With r2SCAN, we obtain for the (0001) surface plane of LiTi2CO2 in P63/mmc, #194 a surface energy of 0.85 J/m².

With r2SCAN, we obtain for the (211) surface plane of Li4Sc3Zr7Ir8Cu3Sn6Sb4 in Pm, #6 (remark: may be polar) a surface energy of 1.73 J/m².

With r2SCAN+rVV10, we obtain for the (0001) surface plane of InOCl in R3m, #160 a surface energy of 0.22 J/m².

With PBEsol, we obtain for the (110) surface plane of Ti3VCo2O in Fd-3m, #227 a surface energy of 2.69 J/m².

With r2SCAN, we obtain for the (21-30) surface plane of Zr3Ta2Ga3C in P63/mcm, #193 a surface energy of 2.15 J/m².

With r2SCAN, we obtain for the (0001) surface of VCo3Cu in R-3m a surface energy of 1.66 J/m².

With r2SCAN+rVV10, we obtain for the (11-23) surface plane of KW3Te3 in R-3, #148 a surface energy of 0.60 J/m².

Calculations on the (13-1) surface of CaNiSi2O6 in C2/c with r2SCAN+U yield a surface energy of 1.15 J/m².

Calculations on the (0001) surface plane of V2Ga2C in P63/mmc, #194 with r2SCAN yield a surface energy of 1.54 J/m².

Calculations on the (100) surface plane of Cs6TaO4 in C2221, #20 with r2SCAN+rVV10 yield a surface energy of 0.06 J/m².

Calculations on the (11-22) surface plane of K2Hg in P63/mmc, #194 with r2SCAN+rVV10 yield a surface energy of 0.07 J/m².

With r2SCAN, we obtain for the (11-1) surface plane of Cd15Zn16AlPTe31 in Cm, #8 a surface energy of 0.28 J/m².

With r2SCAN, we obtain for the (010) surface plane of LaDyAl2O6 in Pmn21, #31 a surface energy of 1.57 J/m².

Calculations on the (120) surface plane of SiAs2Te4 in P42/m, #84 with r2SCAN+rVV10 yield a surface energy of 0.28 J/m².

Calculations on the (010) surface plane of Mn7Si2B6 in Cmmm, #65 with r2SCAN yield a surface energy of 2.14 J/m².

Calculations on the (10-12) surface plane of Li3LaN2 in P-3m1, #164 with r2SCAN yield a surface energy of 0.32 J/m².

Calculations on the (0001) surface plane of Bi3SCl7 in P3m1, #156 with r2SCAN+D4 yield a surface energy of 0.07 J/m².

Calculations on the (010) surface plane of Sc6Cu2O in P21/c, #14 with r2SCAN+rVV10 yield a surface energy of 1.66 J/m².

With r2SCAN, we obtain for the (101) surface plane of Sc5HfSe8 in Immm, #71 a surface energy of 0.48 J/m².

With r2SCAN, we obtain for the (101) surface plane of Cu2Au5In in I4/mmm, #139 a surface energy of 0.87 J/m².

Calculations on the (131) surface of BaCu4Ag in Cmmm with r2SCAN yield a surface energy of 0.79 J/m².

With r2SCAN, we obtain for the (100) surface plane of AgCu2Se2 in P-421m, #113 a surface energy of 0.35 J/m².

Calculations on the (110) surface plane of Ba12Zn12PdZrS28 in I4/m, #87 with r2SCAN (remark: may be polar) yield a surface energy of 0.60 J/m².

Calculations on the (001) surface plane of Sr4GeTe2 in I-42d, #122 with r2SCAN+rVV10 yield a surface energy of 0.67 J/m².

With r2SCAN, we obtain for the (100) surface plane of β-NaGaO2 a surface energy of 1.10 J/m².

With r2SCAN, we obtain for the (105) surface plane of Fe5Pt4Au in P4/mmm, #123 a surface energy of 1.76 J/m².

Calculations on the (211) surface plane of V6WRu in I4/mmm, #139 with r2SCAN yield a surface energy of 3.29 J/m².

Calculations on the (001) surface plane of PbSnP4N8 in Pc, #7 with r2SCAN+rVV10 yield a surface energy of 1.43 J/m².

With r2SCAN, we obtain for the (312) surface plane of Tb3Cu3AlSi2 in Cmc21, #36 a surface energy of 1.36 J/m².

With PBEsol, we obtain for the (001) surface plane of CoPt2Al2 in I4/mmm, #139 (spin-unpolarized) a surface energy of 1.67 J/m².

With r2SCAN, we obtain for the (10-11) surface of TmAl2Ge2 in P63/mmc a surface energy of 0.86 J/m².

With r2SCAN, we obtain for the (10-1) surface plane of ordered PtSn0.25Si0.75 in P21, #4 a surface energy of 1.03 J/m².